First-principles data

crystal	symmetry	system	method	remark	IP [eV]
(100)-oriented t-ZrO₂ surface	-	d_slab = 7.1 Å	HSE06@PBE	-	6.9
MoWSe₄	Pmmn, #59	two-dimensional structure, 2L	DFT-HSE06	-	5.4
HgTe	-	thin film exposing the (110) face, thickness: approx. 12 Å	revTPSS	-	4.8
Bi₄Sb₂Te₉	-	two-dimensional structure	DFT (LDA)	-	5.4
CdAs	Pbca	(001) surface, 4.1 Å film	PBE+D4	-	4.5
(110)-oriented chalcopyrite-type SnZnSb₂ surface	-	d_slab = 8.9 Å	optB88-vdW	-	4.6
(010)-oriented ZrHfO₄ surface	Pmmn, #59	d_slab = 3.6 Å	DFT-PBEsol	-	6.1
zabuyelite (Li2CO3)	C2/c	(001) surface, 11.5 Å film	DFT-PBE	-	6.0
Sb₂S₃	C2/m, #12	two-dimensional structure, 1L	PBE+D3(BJ)	-	6.1
Ga2AlP2As	Cm	(010) surface, 3.9 Å film	DFT-PBEsol	-	5.6
PbSnO2	P4mm	sheet, 2 layers	rev-vdW-DF2	doubtful	5.6
(010)-oriented Ti₂N₂O surface	Cmc2₁, #36	d_slab = 9.0 Å	DFT-PBEsol	-	4.7
(110)-oriented Nowotny–Juza MgLiAs surface	-	d_slab = 4.4 Å	DFT-r2SCAN	-	4.7
W₂Se₃S	Cm, #8	two-dimensional structure, 2L	r2SCAN+D3(BJ)	doubtful	5.2
GaInO₃	-	thin film exposing the (100) face, thickness t ≈ 13 Å (ordered-cell indices)	DFT-PBE	-	6.7
TiPBr	P3m1, #156	two-dimensional structure, 3L	rVV10	doubtful	4.8